Simulation summary

HSE gives the (001) surface of CrAsSe (space group P213) (9.0 Å film) a total magnetic moment per atom of 1.00 μB/atom.

MS0 predicts that NiF$_{3}$ (space group R$\bar{3}$) has a total magnetic moment per atom of 0.25 μB/atom.

r²SCAN predicts that the (010) face of W$_{2}$Mo$_{2}$Co (space group Cm) (slab thickness = 7.8 Å) has a total magnetic moment per atom of 0.27 μB/atom.

GGA-PBEsol gives the (101) face of VSn$_{2}$ (space group I4/mcm) (slab thickness = 6.2 Å) a total magnetic moment per atom of 0.10 μB/atom.

r²SCAN predicts that the (100) face of BaMn$_{2}$Bi$_{2}$ (space group I4/mmm) (slab thickness = 6.8 Å) (remark: not the ground state) has a total magnetic moment per atom of 1.47 μB/atom.

SOGGA predicts that ErCu₂Si₂ (space group I4/mmm, No. 139) has a total magnetic moment per atom of 0.50 μB/atom.

HSE gives the (110) face of Fe$_{3}$CoNi (space group P4mm) (slab thickness = 3.5 Å) a total magnetic moment per atom of 2.48 μB/atom.

rev-vdW-DF2 predicts that a sheet of RuInI6 (space group C2) (2 layers) has a total magnetic moment per atom of 0.12 μB/atom.

r²SCAN gives Fe$_{2}$NiB (space group Pnma) a total magnetic moment per atom of 1.23 μB/atom.

LDA predicts that TiMnO$_{4}$ (space group P2/c) (remark: not the ground state) has a total magnetic moment per atom of 0.50 μB/atom.

HISS gives the (001) face of Mg$_{4}$Co (space group C2/c) (slab thickness = 7.8 Å) a total magnetic moment per atom of 0.35 μB/atom.

HISS gives a (100) thin film of Fe$_{4}$Pd$_{4}$Ni$_{5}$ (slab thickness of about 9 Å, indexed in the ordered cell, Fe atoms nearest the surface replaced with Co) a total magnetic moment per atom of 1.33 μB/atom.

TM gives the (100) face of CsCo$_{2}$S$_{2}$ (space group I4/mmm) (slab thickness = 5.6 Å) a total magnetic moment per atom of 0.03 μB/atom.

r2SCAN+D3(BJ) predicts that a sheet of VTeSe4 (space group C2/m) (2 layers) has a total magnetic moment per atom of 0.18 μB/atom.

GGA-PBEsol predicts that Co$_{2}$Fe$_{3}$Ni$_{3}$ (space group P4mm) has a total magnetic moment per atom of 1.54 μB/atom.

r²SCAN gives Co$_{4}$PtNi$_{2}$ (space group Cm) a total magnetic moment per atom of 1.30 μB/atom.